| Crystal | Case | Method | Remark | Result |
|---|---|---|---|---|
| the reaction Zn(C2H5)2* → Zn(C2H5)* + C2H5* on Ir(111) precovered with 3.1 acac per nm² | 1.61 nm² cell, acac: acetylacetonate | harmonic transition-state theory on r2SCAN+rVV10//rev-vdW-DF2 | the same calculation in rev-vdW-DF2 missed its lab check on clean surfaces' barriers; the layer has a lower arrangement that the search missed; the layer rearranges into a higher form than its reference, and a lower one may exist; the search may have missed a lower arrangement of the layer; getting through the layer probably has a higher barrier; may be too fast, as any rise to the separated fragments isn't counted | log10 of the reactive sticking coefficient at 300 °C, neglecting site blocking by the layer -3.1 |
| dissociation of adsorbed MoCl5 into adsorbed MoCl4 and Cl on Cl-precovered Mo(321) (7.2 Cl atoms per nm²) | 1.11 nm² surface supercell | harmonic transition-state theory on r2SCAN+rVV10//rev-vdW-DF2 | the same calculation in rev-vdW-DF2 missed its lab check on clean surfaces' barriers; the barrier may be too high, as the path starts above the reactants' lowest state; the layer rearranges into a higher form than its reference, and a lower one may exist; any barrier to entering the layer is left out; no saddle was found on the path | log10 of the reactive sticking coefficient at 300 °C, neglecting site blocking by the layer 0.0 |
| decomposition of surface-bound HCOOH to surface-bound COOH and H on Rh(211) with 5.6 coadsorbed Cl atoms per nm² | 1.07 nm² surface supercell | harmonic transition-state theory on rev-vdW-DF2 | this method missed its lab check on clean surfaces' barriers; the barrier may be too high, as the path starts above the reactants' lowest state; any barrier to entering the layer is left out | log10 of the reactive sticking coefficient at 300 °C, neglecting site blocking by the layer -4.6 |
| dissociation of adsorbed CH3OH into CH3O* and H* on Ru(0001) bearing 1.3 1,5-cyclooctadiene per nm² | 1.59 nm² cell, cod: 1,5-cyclooctadiene | harmonic transition-state theory on rev-vdW-DF2 | this method missed its lab check on clean surfaces' barriers; any barrier to entering the layer is left out | log10 of the reactive sticking coefficient at 300 °C, neglecting site blocking by the layer -1.6 |
| the reaction SiH2I2* → SiH2I* + I* on Ru/Si-terminated CsCl-type RuSi(110) precovered with 7.2 Cl per nm² | 0.97 nm² cell | harmonic transition-state theory on r2SCAN+rVV10//rev-vdW-DF2 | the same calculation in rev-vdW-DF2 missed its lab check on clean surfaces' barriers; the surface itself rearranges; any barrier to entering the layer is left out; only an estimate, as no saddle converged | log10 of the reactive sticking coefficient at 300 °C, neglecting site blocking by the layer -2.1 |
| Ni(PF3)4* dissociation to Ni(PF3)3* and PF3* on Al–Ni-terminated NiAl(110) with an adlayer of 12.2 Al atoms nm⁻² | 1.64 nm² surface supercell | harmonic transition-state theory on rev-vdW-DF2 | this method missed its lab check on clean surfaces' barriers; may be too fast, as any rise to the separated fragments isn't counted | log10 of the reactive uptake coefficient per gas-surface collision at T = 300 °C -8.9 |
| the reaction Ni(CH2CHCH2)(Cp)* → Ni(cyclo[CCHCHCHCH])(CH2CHCH2)* + H* on Ni/Si-terminated NiSi(111) precovered with 2.6 H per nm² | 1.16 nm² cell | harmonic transition-state theory on rev-vdW-DF2 | this method missed its lab check on clean surfaces' barriers; the layer rearranges into a higher form than its reference, and a lower one may exist; any barrier to entering the layer is left out; may be too fast, as any rise to the separated fragments isn't counted | log10 of the reactive sticking coefficient at 300 °C, neglecting site blocking by the layer -1.5 |
| SiHCl3* dissociation into SiCl3* and H* on Si-terminated Mo3Si(110) with 11.8 preadsorbed N atoms per nm² | 1.35 nm² surface supercell | harmonic transition-state theory on RPBE//rev-vdW-DF2 | the layer has a lower arrangement that the search missed; the surface itself rearranges; counts from the reactant's rearranged layer; may include a further rebuilding of the surface | log10 of the reactive sticking coefficient at 300 °C, neglecting site blocking by the layer -11.0 |
| reaction Pt(CH3)2(CO)2* → Pt(CH3)(CO)2* + CH3* on Si-terminated PtSi(011) (axes b < a < c) precovered with 17.7 Pt per nm² | 1.58 nm² surface supercell | harmonic transition-state theory on optB88-vdW//rev-vdW-DF2 | the same calculation in rev-vdW-DF2 missed its lab check on clean surfaces' barriers; may be too fast, as any rise to the separated fragments isn't counted | log10 of the reactive uptake coefficient per gas-surface collision at T = 300 °C 0.0 |